DFT results

With r²SCAN+rVV10, we obtain for a neutral missing Ta atom (next to 12 Mn and 4 Ta) in trigonal TaMn3 (P3m1, No. 156) (36-atom cell, Ta-rich) (remark: not the ground state; doubtful: it includes the strain energy of another functional's geometry) a formation enthalpy of 3.5 eV.
Calculations on monoclinic K2CaSnO4 (P2/m, No. 10) with r2SCAN yield a theoretical largest energy gap near the Fermi level of 2.698 eV and a theoretical energy separation between the highest filled and lowest empty states of 2.698 eV.
With r2SCAN, we obtain for a (100) slab of orthorhombic Bi2Se2Te (Immm, No. 71) (10.6 Å film) an ionization potential of 5.2 eV.
With OFR2, we obtain for S substituting for N in UNCl (P4/nmm) (1 in 8) a net μ_spin per cell of 17 μ_B and a maximum atom-resolved spin moment of 2.227 μ_B.